Calculated properties

Q: What does DFT-r2SCAN give for tetragonal Ti4NiPt (No. 123)?
A: The density of electronic states g(E) within roughly 0.4 eV on either side of the Fermi level is 0.740 states/eV per atom, the arithmetic mean of the Voigt and Reuss shear moduli is 67.47 GPa, the Hill Young's modulus EH is 177.6 GPa, the single-crystal elastic constant C11 is 251.7 GPa, the single-crystal elastic constant C12 is 113.4 GPa and the single-crystal elastic constant C13 is 130.0 GPa.

Q: What does DFT-PBEsol give for a neutral Ti vacancy in TiSi4C5 (I-4) (40-atom cell, from the pure elements) (remark: doubtful)?
A: The defect formation enthalpy ΔHf is 7.15 eV.